DFT results

DFT-PBEsol predicts that Sn2Ga3PtCa3(10-10) (P-62m, #189) (6.2 Å thick film) has a calculated band gap of 0.00 eV. DFT-r2SCAN predicts that Mg3CrN4 (C2/m) has a calculated band gap of 1.24 eV. HISS gives a (10-10)-oriented slab of Zn2Ni6Ge (slab thickness of about 12 Å, indexed in the ordered cell, Ni atoms nearest the surface replaced with Pt) a calculated band gap of 0.00 eV. BEEF-vdW predicts that a (110)-oriented slab of AgFeZr4 (thickness ~9 Å, Hf replacing the outermost Zr atoms) has a calculated band gap of 0.00 eV. DFT-r2SCAN gives CuKH2 (C2/m, #12) a calculated band gap of 1.52 eV. HISS gives a nanosheet of SnVS4 (C2/m, #12) (N = 2 layers) (remark: doubtful: the cells may be in different spin or electronic states, so their differences needn't come from the stated change) a calculated band gap of 0.73 eV. rVV10 predicts that a sheet of TiS2I2 (C2/m) (2 layers) has a calculated band gap of 0.67 eV. rMS-RPBEl predicts that a nanosheet of NiFeSe4 (C2/m, #12) (1-layer slab) has a calculated band gap of 0.00 eV. As measured, MgSiN2 (Pna21) has a band gap of 5.6 eV (X-ray emission and absorption). GW (G₀W₀@r2SCAN) gives chalcopyrite magnesium silicon nitride (I-42d, #122) a calculated band gap of 5.08 eV. DFT-HSE06 predicts that NiCaSb2(100) (P4/nmm, #129) (10.8 Å thick film) has a calculated band gap of 0.00 eV. r2SCAN+rVV10 predicts that magnesium boron nitride (Mg3BN3) (P4/mmm, #123) has a calculated band gap of 0.58 eV. HSE12s predicts that AlWMo2Nb2 (Cm, #8) has a calculated band gap of 0.00 eV. DFT-PBEsol predicts that LuRbFr2F6 (Fm-3m, #225) has a calculated band gap of 5.01 eV. DFT-HSE06 gives SnHf4C2Se (P-6m2, #187) a calculated band gap of 0.00 eV. DFT-HSE06 gives RuW2Ta3 (P4/mmm, #123) a calculated band gap of 0.00 eV. WC gives L12 Ni3Ge a calculated band gap of 0.00 eV.